Calculated properties

Formula; Symmetry; System; Functional; Remark; Result
layer of SiH3 adsorbed on the silicon-terminated (021) face of C49-TiSi2 (indexed with a < c < b); -; 1.36 nm² of surface per periodic cell; rev-vdW-DF2; "the surface itself rearranges; at best metastable in rev-vdW-DF2"; "surface work function at 11.1 adsorbates/nm² 4.82 eV; mean net charge per adsorbate from Bader analysis, coverage 11.1 per nm² -0.11 e"
otherwise H-covered 4H-SiC(000-1) with bilayer steps; -; "band of the bend of CH bonded to three Si (2 modes per cell) at the reacting site after the step SiH4(g) → SiH3* + H* (at an atom of a step's edge and the lower terrace's nearest (bare Si and bare C); with very narrow terraces), cell covering 2.6 square nanometres"; r²SCAN+rVV10; "not checked against measurements; the product may have lower forms"; IR intensity per cell with the field normal to the surface 2.9 km/mol
polar o-ZrO2 with 12.5% of the cations replaced by Te; -; zero stress, one Zr28Te4O64 SQS supercell, coherent switching, oxygen moving across the cation planes, Pbcm pathway; DFT-LDA; not checked against measurements; "polarisation switching barrier 155.1 meV per formula unit; E_reversed − E_initial (dopants fixed in place) -0.6 meV per formula unit; Ps along c (ΔP/2) 73.5 μC/cm²"
surface reaction SiH2Cl2_ads → SiH2Cl_ads + Cl_ads on single-crystal Mo(110); -; -; rev-vdW-DF2; not checked against measurements; reaction energy with each species adsorbed separately -0.94 eV
hydroxylated α-Al2O3(0001), with 15.3 bridging OH per nm²; -; "band of the O-H stretch of OH bonded to two Al (the higher in wavenumber of 2 such; one mode per cell) at the reacting site before the step O-H* + SiH3(NSi2H6) → O-SiH3* + disilazane, 1.4 nm² cell"; DFT (PBEsol); such values missed their lab check in r2SCAN+rVV10; harmonic frequency 3757 cm^-1
the gas-phase dissociative electron attachment e⁻ + SiHF3 → SiF3 + H⁻; -; -; ωB97M-V//ωB97X-D3(BJ); not checked against measurements; thermodynamic threshold energy at 0 K 3.52 eV
Si; Fd-3m; struck Si lattice atom, struck atom bonded to 4 Si, 35.7 eV transferred, single event, 144 atoms per cell, 0 K, initial momentum along [-1 -0.52 -0.09], 43° off the direction to a bonded atom, Si lying 3.7 Å downrange at a lateral offset of 1.2 Å; r²SCAN molecular dynamics; -; "displacement of the primary knock-on atom from its lattice site at 36.32 fs 3.34 Å; displacement of the primary knock-on atom from its lattice site at 54.57 fs 3.36 Å"
slab model of the tetragonal ZrO2 (112) surface (P42/nmc, free-standing, 7 cation layers); -; clean slab, indexed to a 3.6 × 3.6 × 5.2 Å bulk cell; r²SCAN+rVV10; "not checked against measurements; the k-mesh can miss a band edge"; "VBM depth below the mean vacuum level of the two faces 6.28 eV; electron affinity referenced to the mean vacuum level of the two surfaces 2.63 eV; theoretical energy gap (counting any surface states) 3.7 eV"
bare Rh(111); -; S atom (bonded to 3 Rh of the surface) of reacted H2S (split into S (on Rh) and 2 × H (on Rh)), coverage 1.01 per nm²; r²SCAN ΔSCF on r²SCAN+rVV10 geometries; other products may be lower; EB(S 2p3/2) (EF = 0, calibrated to one experimental line) 161.64 eV
gas-phase dissociative electron attachment e⁻ + HtBu-amd → CH3C(NH)NC(CH3)3⁻ + tBu; -; parent molecule: N,N'-di-tert-butylacetamidine; PBE0-D3(BJ)//ωB97X-D3(BJ); not checked against measurements; thermodynamic threshold energy at 0 K 1.14 eV
InGaZnO4 (amorphous, quench rate = 270 K/ps); -; In atom (bonded to 6 O at 2.06 to 2.30 Å), non-defective cell, melt-quench realization 2; HSE06 on r²SCAN geometries; "such values missed their lab check, which had only other elements; a learned potential made the glass"; ¹¹⁵In nuclear quadrupole coupling constant (C_Q) 191 MHz
otherwise clean Ge(001)-2×1 under −1.5% in-plane strain; -; "reaction SiH2* → SiH* + H* (decomposition of an adsorbed fragment; the group's H moves to a surface Ge atom that is two bonds from its site) bridging the two atoms of one dimer (Ge and Ge), cell cross-section 2.48 nm² parallel to the surface"; RPBE//r²SCAN+rVV10; r2SCAN+rVV10 missed its lab check on barriers; "Ea 1.25 eV; backward reaction barrier 0.90 eV"
amorphous Si3N4 with 4.3 NH2 and 4.3 NH per nm², carrying the product of Ru(chd)(CO)3 → Ru(chd)(CO)2* + CO; -; reaction Ru(chd)(CO)2* + H2 → Ru(chd)(CO)(H2)* + CO (with the co-reactant's H-H bond parted), 1.16 nm² cell; r²SCAN+rVV10; "not checked against measurements; its edge-sharing tetrahedra may be unusually reactive; one patch of a glass that a learned potential made; the slab has a lower form"; "reaction energy before product desorption, relative to the separated reactants 1.13 eV; E(separated products) − E(separated reactants) 1.41 eV; energy cost of desorbing the volatile by-product 0.28 eV"
Ge_In-H complex near the a-HfO2/a-In3GaZn2O8 interface; -; within non-crystalline In3GaZn2O8, 3.3 Å from interface no. 1; HSE06 hybrid DFT; "one site in one model; not checked against measurements"; binding energy of H relative to a free H atom (positive if bound), charge state +1 before and after binding 1.65 eV
CaF2-type NiSi2; -; S substituting for Si (SSi); DFT (PBEsol); not checked against measurements; "change in defect formation energy at -1.5% volumetric strain under hydrostatic deformation 42 meV; change in defect formation energy at +1.5% volumetric strain under hydrostatic deformation -41 meV; formation energy shift under -2% in-plane biaxial strain on (001) 49 meV; formation energy shift under +2% in-plane biaxial strain on (001) -36 meV; formation energy change ΔE_form (uniaxial stress ∥ [100], -1% strain) 6 meV; formation energy change ΔE_form (uniaxial stress ∥ [100], +1% strain) -3 meV"
clean Ru(0001); -; "reaction [C2H3O2]* + Ti(NMe2)4 → NMe2* + [C2H3O2]Ti(NMe2)3* (Ti(NMe2)4 = tetrakis(dimethylamido)titanium) at a full inhibitor layer of acetic acid (bound by AcOH → C2H3O2* + ½ H2; 7.6 per nm²), less one molecule per cell,, cell footprint 1.57 nm²"; r²SCAN+rVV10; "not checked against measurements; a chelated product may be lower; a product has no bond to the surface, and might desorb"; reaction energy before product desorption, relative to the separated reactants 0.17 eV
non-crystalline SiC hydrogenated to 42 at.% H (cell formula Si40C44H60); -; one HF molecule; rev-vdW-DF2 on r²SCAN+rVV10 geometries; "not checked against measurements; the glass is a bond-switching model"; E_sol (most stable site, vs. free gas, < 0 if bound, median of 5 cells) -0.40 eV
TiN(001)/a-Al2O3/TiN(001) stack with an interstitial O; -; 2.5 Å into the electrode, measured from interface 1, 8.6×10¹³/cm²; DFT (PBEsol); "one site in one model; the defect moves or rebonds away from this site; includes a wider rearrangement of the stack; only its sign was checked against measurements"; electron barrier shift (positive for an increase in effective work function) -0.08 eV
Co; Fm-3m; H migration by the interstitial mechanism, ferromagnetic; RPBE; this method missed its lab check on activation energies; "Em (3D diffusion, without ZPE) 0.44 eV; migration energy for three-dimensional diffusion including zero-point energy 0.47 eV"
glassy Si4O5N2; -; reaction Si-N + NH3 → Si-NH2 + H-N of one molecule with one Si-N bond, for one typical Si–N bond of length 1.71 Å, Si bound to 1 O and 3 N, departing N bound to 3 Si, Si–N–Si angles of 113° and 119° to this bond; r²SCAN on r²SCAN+rVV10 geometries; "not checked against measurements; a learned potential made the glass; other bonds change too"; pre-reaction complex (PRC) formation energy from the free gas molecule and the empty glass host -0.27 eV
aqueous oxidation of the Si-C bond of SiF3-CH3 (a cluster model of a low-k organosilicate) by H2O2 with F⁻; -; +3 explicit H2O, [preassociated etchant] = 1 M, stepwise oxidation; ωB97M-V/SMD//B3LYP-D4; "this method missed its lab check; probably too high, as this functional overestimates saddles with a long O-O bond"; electronic energy of the second transition state relative to the separated reactants (Si-O forms, C-O forms, Si-C breaks, O-O breaks and H transfer) 81.9 kJ/mol
α-MoSi2; -; Sb substituting for Si (SbSi); DFT (PBEsol); not checked against measurements; "trace of the relaxation volume tensor 9.2 Å³; rate of change of formation energy with (001) in-plane biaxial tensile strain -220 meV/%; dE_f/dε (uniaxial stress ∥ [100], tensile ε > 0) -81 meV/%"
non-crystalline In2O3; -; O atom (bonded to 4 In at 2.08 to 2.25 Å), non-defective cell, melt-quench realization 1; LAK on r²SCAN geometries; "such values missed their lab check; a learned potential made the glass; the sign means little, as η is near 1"; NQCC C_Q for ¹⁷O 1.17 MHz
niobium-doped R3m InGaZnO4 with a dopant concentration of 3.1×10²¹ cm⁻³ (25% of the indium sites); -; crystal with Ga and Zn in separate layers, periodic array of neutral dopants, at the undoped r2SCAN lattice, site symmetry 3m, no spin-orbit coupling; r2SCAN meta-GGA; "not checked against measurements; another form is close in energy, and other methods may prefer it; one dopant per cell can't show mixed charge states; dopant states pin the Fermi level, so the carrier count is an estimate"; no. of mobile electrons per dopant atom 0.42
amorphous oxide with a metal composition of In:Ga:Zn = 4:1:1; -; "In atom (bonded to 6 O; 3.96 Å from the defect) at an O vacancy holding one H (charge +1; as H on metal; the missing O was bonded to 2 In and 2 Ga; nearest metals Ga at 1.8 Å, Ga at 2.0 Å, In at 2.3 Å, In at 2.4 Å and Ga at 3.4 Å)"; r2SCAN meta-GGA; "not checked against measurements; a learned potential made the glass; without the cell's charged background, about 0.2 eV higher per unit of positive charge; with the core hole its sign may differ"; "In 1s XPS binding energy shift (initial-state approximation) referenced to the mean of all In sites in the defect-free film -0.20 eV; initial-state indium 1s core-electron binding energy minus that of the same atom without the defect 0.14 eV"
(Ca, Zr)-codoped w-GaN with Ca on 25% and Zr on 25% of cation sites; -; σ = 0, single SQS configuration, Ga24Ca12Zr12N48; r²SCAN+rVV10; -; "volume per cation 27.44 Å³; lattice constant ratio (c/a) 1.521; u_avg (wurtzite internal parameter) 0.3966"
amorphous oxide of In and Zn in the atomic ratio 1:2; -; "Zn atom (neighbours O at 1.91, 1.94 and 1.94 Å; nearest metal In at 2.99 Å; 2.21 Å from the defect) at an O vacancy (charge +1; the missing O was bonded to 2 In and 2 Zn; nearest metals In at 1.7 Å, Zn at 2.2 Å, Zn at 2.5 Å, In at 2.6 Å and Zn at 2.9 Å)"; r2SCAN meta-GGA; "a learned potential made the glass; it may ionize in a larger cell; this form is never the stable one in HSE06"; "integrated s spin density within the atom's PAW sphere 0.012 electrons; l = 1 projected spin population in the atom's PAW augmentation sphere 0.026 electrons; on-site d spin population (PAW sphere) 0.016 electrons"
non-crystalline Ga2O3; -; "O atom (bonded to 3 Ga; 2.88 Å from the defect) at an O vacancy holding one H (charge +1; as H on metal; the missing O was bonded to 3 Ga; nearest metals Ga at 1.8 Å, Ga at 1.8 Å, Ga at 2.6 Å, Ga at 3.1 Å and Ga at 3.4 Å)"; LAK on r²SCAN geometries; "such values missed their lab check; a learned potential made the glass"; NQCC C_Q for ¹⁷O 6.27 MHz
single Ir adatom at a B-type step on Ir(111) with In in every other edge site; -; -; r²SCAN+rVV10; "the adatom is metastable, as it's lower once it enters or rearranges the surface; the added element's arrangement is assumed"; "d(Ir)_min at the bottom of the step 2.48 Å; Bader atomic charge at the step foot -0.19 e; absolute Hirshfeld spin magnetic moment at the base of the step 0.08 Bohr magnetons"
YSi; Cmcm; 0.2 at.% excess Si; RPBE + transition-state theory with r²SCAN vibrations; "the same calculation in r2SCAN missed its lab check on diffusion in compounds; a lower path may exist"; "activation energy for net-transport (non-tracer) diffusion of whole formula units along the a axis at 300 °C 2.75 eV; log10 of the mass-transport (not tracer) diffusion coefficient of whole formula units in cm²/s at 100 °C along the a axis -39.9; log10 of the mass-transport (not tracer) diffusion coefficient of whole formula units in cm²/s at 300 °C along the a axis -27.1; log10 of the mass-transport (not tracer) diffusion coefficient of whole formula units in cm²/s at 400 °C along the a axis -23.5"
Ni(111) with adsorbed CH3CHOH; -; -; RPBE//rev-vdW-DF2; the same calculation in rev-vdW-DF2 missed its lab check; formation energy taking CH4(g), H2O(g) and H2(g) as reference states 2.77 eV
gas-phase reaction SnH3(SiH3) → SnH3 + SiH3; -; -; a collision-limit estimate on ωB97M-V//PBE0-D3(BJ); not checked against measurements; "log₁₀ of the upper-bound high-pressure-limit rate coefficient in s⁻¹ at 200 °C -13.0; log₁₀ of the upper-bound high-pressure-limit rate coefficient in s⁻¹ at 300 °C -7.7; log₁₀ of the upper-bound high-pressure-limit rate coefficient in s⁻¹ at 400 °C -3.9"